Calculated properties

tetragonal AcNi₂As₂ (I4/mmm, tetragonal) / DFT-r2SCAN / α_sol (flat surface) 46 % / plasmonic quality factor −ε1/ε2 at 633 nm 0.00 / reflectance R at λ = 633 nm 47 % / daylight transmittance at a film thickness of 10 nm 44 % / reflectivity difference ΔR between polarisations at λ = 633 nm 7 points / second-largest principal plasma energy ħω_p as a fraction of the largest 0.94
rhombohedral TaSeS (R3m, rhombohedral) / DFT-r2SCAN / α_sol (flat surface) 62 % / daylight transmittance at a film thickness of 200 nm 6 %